Computed values

Within transition-state theory on HSE06-D3(BJ)//r²SCAN+rVV10, the reaction Cl* + H* → HCl(g) (recombinative desorption; both atoms leave one Ge atom) with both atoms from the first of two neighbouring top atoms that aren't dimerised (GeH-Cl and GeH-H) on otherwise H-terminated Ge(001)-(2×1) (surface supercell of 2.56 nm²) (remark: r2SCAN+rVV10 missed its lab check on barriers) is found to have a base-10 logarithm of the barrier-crossing rate constant in s⁻¹ at 300 °C of -3.2, a base-10 logarithm of the barrier-crossing rate constant in s⁻¹ at 400 °C of -0.7 and a base-10 logarithm of the barrier-crossing rate constant in s⁻¹ at 500 °C of 1.2.
Within PBEsol ΔSCF on r²SCAN+rVV10 geometries, a P atom (in Cl2P; bonded to 2 Cl, and to O of the surface) of reacted PCl3 (split into Cl2P (on O) and HCl (with H from the slab, with no bond to the surface)) on hydroxylated α-Al2O3(0001), with 15.3 bridging OH per nm² (coverage 0.73 per nm²) (remark: not checked against measurements; other products may be lower) is found to have a XPS chemical shift of P 2p3/2 vs. P bonded to 3 Cl in PCl3(g) of -2.72 eV.
Within DFT-r2SCAN, N_O in amorphous In-Ga-Zn-O (In:Ga:Zn = 1:1:2) (charge 0, with N bonded to Ga at 1.97 Å, Zn at 1.98 Å, In at 2.12 Å, Zn at 2.18 Å) (remark: a learned potential made the glass) is found to have a Bader charge of that N of -1.25 e.
Tricarbonyl(trimethylenemethane)ruthenium adsorbed on hydroxylated (-111) surface of monoclinic ZrO2, with 4.5 bridging OH groups per nm² (1.33 nm² surface unit cell, gas-phase pressure of 10 Pa) was studied in transition-state theory on optB88-vdW//r²SCAN+rVV10 (remark: not checked against measurements), where its log10 θ_mol,eq (fractional, non-reactive) at 250 °C equals -6.6.
Within transition-state theory with Eckart tunneling on ωB97M-V//ωB97X-D3(BJ), the gas-phase reaction Hf(MeCp)2(CH3)2 + SiH3OH → Hf(OSiH3)(MeCp)(CH3)2 + MeCpH (second reactant: a molecular model of a lone silanol, in its smallest model; surface modeled: silica; MeCpH: 1-methylcyclopentadiene) (remark: not checked against measurements; part of the path wasn't followed, so the barrier may be higher) is found to have a log10(k∞/k_coll) at 100 °C of -14.4, a log10(k∞/k_coll) at 200 °C of -12.7, a log10(k∞/k_coll) at 300 °C of -11.5 and a log10(k∞/k_coll) at 400 °C of -10.7.
the dipolar dissociation (DD) channel e⁻ + PO2H → [PO2]⁻ + H⁺ + e⁻ (gas phase) was studied in B2GP-PLYP-D3(BJ)//ωB97X-D3(BJ) (remark: not checked against measurements), where its reaction threshold energy from thermochemistry at 0 K equals 13.61 eV.
Within r²SCAN + T-matrix and Boltzmann transport, P replacing Al (PAl) in 2H-aluminum nitride (isotropic average, with 1e20 neutral defects per cm³) (remark: this method missed its lab check) is found to have a κL (300 K, defect mass perturbation only) of 339 W/m·K and a κL (300 K, defect IFC perturbation only) of 142 W/m·K.
Within LAK on r²SCAN geometries, a Ga atom (with a share of the trapped electrons; neighbours O at 1.87, 1.90 and 1.92 Å; nearest metal In at 2.64 Å; 1.58 Å from the defect) at an O vacancy (charge 0; the missing O was bonded to 1 In and 2 Ga; nearest metals Ga at 1.6 Å, In at 1.7 Å, Ga at 2.5 Å, Zn at 3.0 Å and Ga at 3.5 Å) in underdense amorphous InGaZnO4 of density 5.53 g/cm³ (remark: such values missed their lab check; a learned potential made the glass) is found to have a quadrupole interaction constant C_Q of the ⁷¹Ga nucleus of -16.5 MHz and a ηQ of 0.70.
Within scalar-relativistic r²SCAN, an isolated neutral Se–La atom pair (pair potential normalized to the Coulomb repulsion of the bare nuclei, lowest electronic state obtained) (remark: not checked against measurements; r2SCAN's free La atom has a configuration that isn't the lowest in CCSD(T)) is found to have a screening function at an interatomic distance of 1.8 Å of 0.000334, a screening function at an interatomic distance of 2 Å of -0.000101 and a screening function at an interatomic distance of 2.2 Å of -0.000341.
the gas-phase reaction GeF4(NHMe2) → GeF4 + HNMe2 was studied in a collision-limit estimate on CCSD(T)//PBE0-D3(BJ) (remark: not checked against measurements), where its upper bound on log10(k∞/s⁻¹) at 200 °C equals 8.0, its upper bound on log10(k∞/s⁻¹) at 300 °C equals 9.8 and its upper bound on log10(k∞/s⁻¹) at 400 °C equals 11.0.
Within r²SCAN+rVV10 on rev-vdW-DF2 geometries, an ordered monolayer of the thiol C8H18S (R-SH → RS* + H*, R = octyl, H* on a surface anion) on bare monoclinic WO3(001) substrate (1.84 × 10¹⁴ molecules/cm², 1 per cell) (remark: this kind of calculation missed its lab check; such changes were mostly too negative; protons moved, so the layer isn't quite the equation's product) is found to have a coating-induced vacuum level shift without band bending of -1.22 eV.
A Si dangling bond (backed by two Si and one Ge, a centre of the Pb family) near the interface of SiO2 on Si0.75Ge0.25(001) strained to the silicon lattice (0.9 Å into the Si0.75Ge0.25 from interface 1, total charge +1, reaction: Si-H + H on an anion → bare Si + H2) was studied in r²SCAN + harmonic transition-state theory (remark: one path at one site in one model; the reactants have a lower arrangement; a lower spin state wasn't relaxed; only H's modes are counted; no tunnelling; the same calculation in HSE06 missed its lab check), where its forward H/D kinetic isotope effect at 125 °C equals 3.2 and its forward H/D kinetic isotope effect at 400 °C equals 2.1.
Au on Si's site in 4H-SiC (space group P63mc) (4H polytype, hexagonal (h) Si site, charge -1, 2 unpaired electrons, no free-carrier scattering, 1e20 defects/cm³, 300 K, relaxation-time approximation) was studied in PBEsol (partly with r²SCAN force constants) + T-matrix and Boltzmann transport (remark: the same calculation in r2SCAN missed its lab check on dopants that give free carriers; the defect's scattering is probably a little low; leaves out scattering by the defect's spin or reorientation; from a small supercell, whose images affect the defect strongly; rough, as its distortion may be an artifact of one k-point; the force constants are rough; sensitive to a small gap between the defect's levels), where its frequency below which phonons contribute 50% of κL equals 5.6 THz and its cutoff phonon mean free path for 50% accumulation of κ_lat equals 72 nm.
the gas-phase dissociative ionization e⁻ + SiH2(nPr) → SiH2⁺ + nPr + 2 e⁻ was studied in CCSD(T)//ωB97X-D3(BJ) (remark: not checked against measurements), where its reaction threshold energy from thermochemistry at 0 K equals 11.70 eV.
Mn in place of Ru at the RuAl(110) / TiN(111) (N-terminated) coincidence interface (ground-state solute site, one solute per 1.64 nm² of interface, lattice-matched at 13:21 surface cells with a 11.3° twist, TiN strained by 1.7% and -1.2%) was studied in DFT-r2SCAN (remark: an idealized interface, with no sites tried inside the TiN), where its smallest Mn-N spacing around the Mn solute equals 2.07 angstrom, its smallest Mn-Al spacing around the Mn solute equals 2.65 angstrom, its smallest Mn-Ti spacing around the Mn solute equals 2.78 angstrom, its Bader charge on the Mn solute atom equals 0.62 e, its m_Hirshfeld of the Mn solute equals 3.63 μB and its Voronoi cell volume of the Mn solute equals 12.3 Å3.
Cr replacing Si (CrSi) in zinc-blende Si0.5Ge0.5 (space group F-43m, cubic) (ordered alloy, total magnetic moment 2 μB for q = 0 and 3 μB for q = -1) was studied in DD-r²SCAN (remark: may be a broken-symmetry spin state; such values missed their lab check), where its emission linewidth at 0 K for electron capture by the 0 charge state equals 0.08 eV and its FWHM at 0 K of the luminescence from hole capture by a centre of charge -1 equals 0.10 eV.
Within HISS, H_i in the interfacial region of Al2O3 on Si(001) (1.5 Å into the amorphous Al2O3 from interface 2, the lower (001) face of Si against Al2O3, bonded to 1 O at charge +1, bonded to 1 Si at charge -1, Fermi level at the VBM of Si, against H2 molecules) (remark: one site in one model; its depth differs with its charge; not checked against measurements) is found to have a defect formation energy E_f for q = -1 of 1.41 eV.
Within LDA on r²SCAN geometries, the I2 stacking fault on (0001) in hexagonal zinc oxide (ZnO) (space group P63mc, hexagonal) (free-electron density of 2×10²⁰ /cm³) (remark: not checked against measurements) is found to have a fault energy per unit area of 49.0 mJ/m².
Within DFT-r2SCAN, the O–H complex (O_i–H_i) in cubic indium oxide (charge state -1) is found to have an avg. Bader charge (3 In sites, 4.3 Å from defect center) of 1.93 e.
an adlayer of N(CH3)2 on Mo/N-terminated β-Mo2N(001) (1.08 nm² cell) was studied in RPBE//rev-vdW-DF2 (remark: not checked against measurements), where its Ē_f per adsorbate (θ = 6.5 nm⁻², zero of energy: CH4(g), NH3(g), H2(g)) equals 3.20 eV.
Within RPBE//rev-vdW-DF2, the reaction Ru(cod)* + O* → Ru* + cyclo[CH(O)CH2CH2CHCHCH2CH2CH]* on Ru(0001) (cod: 1,5-cyclooctadiene) (remark: this method puts whole depositions too far uphill) is found to have a reaction energy relative to isolated adsorbed species, without coadsorbate interactions of 1.52 eV.
An O atom (bonded to 1 In and 2 Ga; 2.46 Å from the defect) at an O vacancy (charge +2; the missing O was bonded to 1 Ga and 2 Zn; nearest metals Zn at 2.0 Å, Ga at 2.1 Å, Zn at 2.3 Å, In at 3.5 Å and Ga at 3.6 Å) in amorphous In-Ga-Zn-O (In:Ga:Zn = 4:2:3) was studied in DFT-r2SCAN (remark: such values missed their lab check; a learned potential made the glass), where its NQCC C_Q for ¹⁷O equals 5.58 MHz and its ηQ equals 0.71.
a threefold-coordinated Si atom with one dangling bond and three O neighbours, near the interface between SiO2 and Si(110) (4.3 Å into the amorphous SiO2 from interface 2, total charge 0, reaction: Si• + HF → Si-F + H) was studied in LC-ωPBE (remark: one path at one site in one model; the released atom ends up bonded, not free; may include a change elsewhere in the stack; the reactants have a lower arrangement; not checked against measurements), where its forward reaction barrier equals 0.64 eV.
When Pd2Si (P-62m) is measured, the work function is 5.1 eV (approximate mid-value of reported values). Within optB88-vdW//rev-vdW-DF2, the (20-21) surface of Pd2Si (space group P-62m) (outer planes as cut: Pd/Si/Pd/Pd2Si at depths of 0.0/0.1/0.4/0.5 Å) (remark: not checked against measurements) is found to have a work function of 5.07 eV.
The Ge–C complex (GeGa–CO) in beta-gallium oxide (space group C2/m, monoclinic) (charge -1, on the O site with 4 Ga at 1.87 to 2.07 Å and the Ga site with 4 O at 1.84 to 1.87 Å, atom: C with 1 Ge at 1.82 Å and 3 Ga at 1.95 to 1.98 Å, part of the defect) was studied in r²SCAN ΔSCF (remark: such values missed their lab check; less sure, as charge may have moved towards the hole), where its C 1s XPS chemical shift vs. interstitial C (q = +4) equals -11.12 eV and its core-hole screening contribution to the C 1s binding-energy shift with respect to the carbon interstitial with charge +4 equals -1.17 eV.
the reaction SiH2I2* → SiH2I* + I* on Si-terminated PtSi(011) (axes b < a < c) was studied in optB88-vdW//rev-vdW-DF2 (remark: the same calculation in rev-vdW-DF2 missed its lab check), where its intrinsic activation energy of the surface step, from the adsorbed reactant equals 0.15 eV and its energy of the activated complex relative to the reactant in the gas phase equals -0.52 eV.
SiMe3(NEt2) adsorbed on TiN(111), with a full layer of O in the places of the next N, and H on one O in three (undissociated, 1.08 molecules/nm²) was studied in r²SCAN+rVV10 (remark: not checked against measurements; an idealized termination), where its adsorption energy E_ads (negative = exothermic) equals -1.21 eV.
orthorhombic Ni3Sb (cell chosen so that a < b) was studied in LAK (remark: not checked against measurements), where its AFS (sum of spin-up and spin-down) equals 35.7 Å⁻², its average Fermi velocity equals 4.57 ×10⁵ m/s and its density of states at the Fermi level equals 0.700 states/(eV atom).
A hydroxyl's H at interstitial H (charge -1; with two electrons trapped on metals) in amorphous In-Ga-Zn-O (In:Ga:Zn = 2:1:2) was studied in LAK on r²SCAN geometries (remark: such values missed their lab check, which had only other elements; a learned potential made the glass; most sites may ionize in a larger cell; some sites aren't minima in HSE06; most sites include a lasting rearrangement of the glass; most sites are probably less stable than at charge +1), where its mean magnitude of the ²H quadrupolar coupling constant C_Q over the 3 sites whose O is bonded to 1 In and 2 Zn equals 0.238 MHz.
Within scalar-relativistic CCSD(T), an isolated pair of neutral Se and I atoms (lowest electronic state found, relative to the separate atoms) (remark: not checked against measurements) is found to have an energy relative to the separated atoms at R = 1.4 Å of 43.39 eV, an energy relative to the separated atoms at R = 1.5 Å of 28.40 eV, an energy relative to the separated atoms at R = 1.6 Å of 18.01 eV, an energy relative to the separated atoms at R = 1.8 Å of 6.033 eV, an energy relative to the separated atoms at R = 2 Å of 0.696 eV and an energy relative to the separated atoms at R = 2.2 Å of -1.424 eV.
the second transition state in the aqueous cleavage of the Si-H bond of Si(GeH3)3-H (a cluster model of SiGe) by water (3 further explicit waters, in pure water, associative path; at this point: Si-H breaks and 2 H transfers) was studied in B3LYP-D4/C-PCM, where its Si-H bond distance (bond to the leaving group) equals 1.750 angstrom and its magnitude of the unstable-mode frequency equals 902 cm-1.
N_O in amorphous In-Ga-Zn-O (In:Ga:Zn = 5:1:6) (on a fourfold-coordinated O site with Zn neighbors at 1.91, 1.93, 1.94 and 1.98 Å in the defect-free host) was studied in DFT-HSE06 (remark: a learned potential made the glass; not checked against measurements, and a related check on crystals missed; the RPA puts such levels lower in energy; one site in one model), where its Ec − ε(+1/-1) equals 0.98 eV.